Simulation summary

Crystal; Symmetry; Case; Method; Remark; Result
monoclinic hafnia; P21/c, monoclinic; S-for-O substitution (S_O), Wyckoff position 4e, coordinated by 3 Hf and 1 O at an average distance of 2.19 Å; DD-RSH-CAM; an unsure finite-size correction; "transition level above valence band (+6/+4) 1.80 eV; transition level below conduction band (+6/+4) 4.99 eV"
Al substituting for W in free-standing monolayer 2H-WSe2; -; -; rev-vdW-DF2; such values missed their lab check; "transition level above valence band (-1/-2) 1.68 eV; transition level below conduction band (-1/-2) -0.08 eV; transition level relative to the vacuum level (-1/-2) -3.64 eV"